Calculated properties

Q: What does PBE give for Cd2SiO4 [I4/mmm] (on the lattice of Ca2SiO4)?
A: The average nearest-neighbor distance is 1.941 Å and the average distance from the Cd site to its 9 nearest neighbors is 2.511 Å.

Task: estimate the PBEsol result for SiSn [Cm] (-3% uniaxial strain along [010], other dimensions held).
Answer: average nearest-neighbor distance 2.461 Å, min. Si–1NN distance 2.333 Å and longest Si–neighbour distance in the first coordination sphere 2.583 Å

Task: estimate the rev-vdW-DF2 result for CdSnO₂ [P2₁/m, No. 11] (lattice parameters set to PbSnO₂ values).
Answer: average nearest-neighbor distance 2.167 Å and average distance from the Cd site to its 4 nearest neighbors 2.241 Å

Task: estimate the PBEsol result for ordered Ga₀.₅Al₀.₅As₀.₈₇₅Sb₀.₁₂₅ [Pm, No. 6] (-3% uniaxial deformation along [001], cell otherwise fixed).
Answer: average nearest-neighbor distance 2.429 Å, min. As–1NN distance 2.402 Å and longest As–neighbour distance in the first coordination sphere 2.462 Å

Q: What does PBEsol give for ScAlO₃ [Cm, No. 8] (lattice parameters set to InAlO₃ values)?
A: The average nearest-neighbor distance is 1.901 Å and the average distance from the Sc site to its first coordination shell is 2.138 Å.

Task: estimate the PBEsol result for Na5InS4 [P21/m] (+1.5% biaxial strain in the (010) plane, other dimensions held).
Answer: average nearest-neighbor distance 2.631 Å, min. In–1NN distance 2.475 Å and longest In–neighbour distance in the first coordination sphere 2.498 Å

Q: What does rev-vdW-DF2 give for ordered WSe₁.₅Te₀.₅ [P3m1, No. 156] (-3% uniaxial deformation along [112̄0], cell otherwise fixed)?
A: The average nearest-neighbor distance is 2.566 Å, the min. W–1NN distance is 2.533 Å and the longest W–neighbour distance in the first coordination sphere is 2.725 Å.

Task: estimate the PBEsol result for zinc-blende ZnS [F-43m] (+4.5% shear strain between [110] and [001]).
Answer: average nearest-neighbor distance 2.309 Å, min. Zn–1NN distance 2.309 Å and longest Zn–neighbour distance in the first coordination sphere 2.334 Å

Q: What does PBEsol give for Ga3PAsSb [P3m1] (on the lattice of Al3PAsSb)?
A: The average nearest-neighbor distance is 2.444 Å and the average distance from the Ga site to its 4 nearest neighbors is 2.499 Å.

Q: What does PBEsol give for In₂AlP₂As [I4̄m2, No. 119] (lattice parameters set to In₂GaP₂As values)?
A: The average nearest-neighbor distance is 2.482 Å and the average distance from the Al site to its 4 nearest neighbors is 2.403 Å.

Q: What does PBE+D3(BJ) give for B₄N₃As [Pmm2, No. 25] (lattice parameters set to B₄N₃P values)?
A: The average nearest-neighbor distance is 1.507 Å and the average distance from the As site to its 3 nearest neighbors is 1.740 Å.

Q: What does PBE give for Hg2SeTe [P3m1] (on the lattice of Cd2SeTe)?
A: The average nearest-neighbor distance is 2.736 Å and the average distance from the Hg site to its 4 nearest neighbors is 2.781 Å.

Task: estimate the PBE result for Ti5Al2C3 [R-3m] (+1% uniaxial strain along [0001], other dimensions held).
Answer: average nearest-neighbor distance 2.269 Å, min. C–1NN distance 2.078 Å and longest C–neighbour distance in the first coordination sphere 2.201 Å

Q: What does PBE+D3(BJ) give for ice VIII (H₂O) (shear strain of +5.4% between the [110] and [001] directions)?
A: The average nearest-neighbor distance is 0.990 Å, the min. H–1NN distance is 0.988 Å and the longest H–neighbour distance in the first coordination sphere is 0.995 Å.

Q: What does PBE+D3(BJ) give for ordered Ta₀.₅Nb₀.₅OS [Cm, No. 8] (+2.4% equibiaxial strain in (100), other strain components zero)?
A: The average nearest-neighbor distance is 2.206 Å, the min. Ta–1NN distance is 2.047 Å and the longest Ta–neighbour distance in the first coordination sphere is 2.147 Å.

Task: estimate the PBE+D3(BJ) result for Sb₂Se₃ [Pnma, No. 62] (+1.5% equibiaxial strain in (100), other strain components zero).
Answer: average nearest-neighbor distance 2.687 Å, min. Se–1NN distance 2.633 Å and longest Se–neighbour distance in the first coordination sphere 2.811 Å

Q: What does PBEsol give for CoAg2Cu [P2/m] (+1.6% biaxial strain in the (010) plane, other dimensions held)?
A: The average nearest-neighbor distance is 2.663 Å, the min. Co–1NN distance is 2.663 Å and the longest Co–neighbour distance in the first coordination sphere is 2.764 Å.

Q: What does r2SCAN give for TaWMoN₃ [R3, No. 146] (+4.5% equibiaxial strain in (0001), other strain components zero)?
A: The average nearest-neighbor distance is 2.243 Å, the min. W–1NN distance is 2.237 Å and the longest W–neighbour distance in the first coordination sphere is 2.275 Å.

Task: estimate the LDA result for In₃Ga₂AlP₆ [Cm, No. 8] (+2.25% equibiaxial strain in (001), other strain components zero).
Answer: average nearest-neighbor distance 2.421 Å, min. Al–1NN distance 2.393 Å and longest Al–neighbour distance in the first coordination sphere 2.456 Å

Q: What does PBEsol give for Fe₅PtNi₄ [P4/mmm, No. 123] (shear strain of +1.8% between the [100] and [001] directions)?
A: The average nearest-neighbor distance is 2.475 Å, the min. Fe–1NN distance is 2.466 Å and the longest Fe–neighbour distance in the first coordination sphere is 2.674 Å.

Task: estimate the r2SCAN result for a sheet of ordered Hf₀.₅Ti₀.₅SSe (in-plane ε_xx = ε_yy = +0.8%).
Answer: average nearest-neighbor distance 2.511 Å, geometric thickness (center to center of the outermost atoms) 3.088 Å, min. Ti–1NN distance 2.454 Å and longest Ti–neighbour distance in the first coordination sphere 2.581 Å

Q: What does PBEsol give for a sheet of ordered In₀.₅Ga₀.₅Te?
A: The average nearest-neighbor distance is 2.678 Å, the geometric thickness (center to center of the outermost atoms) is 5.286 Å, the a-axis lattice constant is 4.164 Å and the average distance from the Te site to its 3 nearest neighbors is 2.755 Å.

Task: estimate the PBE result for MnZnHf₂O₆ [R3, No. 146] (lattice parameters set to MnZnTi₂O₆ values).
Answer: average nearest-neighbor distance 1.987 Å and average distance from the Hf site to its 6 nearest neighbors 2.055 Å

Q: What does PBEsol give for WGe₂ [I4/mmm, No. 139] (+1.5% uniaxial deformation along [001], cell otherwise fixed)?
A: The average nearest-neighbor distance is 2.699 Å, the min. W–1NN distance is 2.699 Å and the longest W–neighbour distance in the first coordination sphere is 2.810 Å.

Q: What does PBEsol give for LaScO₃ [P3̄m1, No. 164] (lattice parameters set to LaYO₃ values)?
A: The average nearest-neighbor distance is 2.251 Å and the average distance from the Sc site to its 4 nearest neighbors is 2.179 Å.

Q: What does PBE give for a sheet of TiSeTe (on the lattice of MoSeTe)?
A: The average nearest-neighbor distance is 2.614 Å, the geometric thickness (center to center of the outermost atoms) is 3.535 Å and the average distance from the Ti site to its 6 nearest neighbors is 2.662 Å.

Q: What does PBEsol give for double perovskite LiLa₂TaO₆ (+2% equibiaxial strain in (001), other strain components zero)?
A: The average nearest-neighbor distance is 2.092 Å, the min. O–1NN distance is 1.993 Å and the longest O–neighbour distance in the first coordination sphere is 2.456 Å.

Q: What does PBE give for Si2GeO6 [C222] (+3% biaxial strain in the (001) plane, other dimensions held)?
A: The average nearest-neighbor distance is 1.660 Å, the min. Si–1NN distance is 1.646 Å and the longest Si–neighbour distance in the first coordination sphere is 1.647 Å.

Task: estimate the PBE+D3(BJ) result for Hf₃Nb₂Se₈Te₂ [P3m1, No. 156] (lattice parameters set to Hf₃V₂Se₈Te₂ values).
Answer: average nearest-neighbor distance 2.659 Å and average distance from the Nb site to its 6 nearest neighbors 2.624 Å

Q: What does PBE+D3(BJ) give for TaPt₂S₄Se₂ [P3̄m1, No. 164] (lattice parameters set to TaSn₂S₄Se₂ values)?
A: The average nearest-neighbor distance is 2.471 Å and the average distance from the Pt site to its 6 nearest neighbors is 2.456 Å.

Task: estimate the PBE result for Hg2TeS [P4/mmm] (on the lattice of In2TeS).
Answer: average nearest-neighbor distance 3.113 Å and average distance from the Hg site to its 13 nearest neighbors 3.335 Å

Q: What does PBE give for Al2SnO5 [P-1] (+1.6% biaxial strain in the (001) plane, other dimensions held)?
A: The average nearest-neighbor distance is 1.913 Å, the min. O–1NN distance is 1.873 Å and the longest O–neighbour distance in the first coordination sphere is 2.052 Å.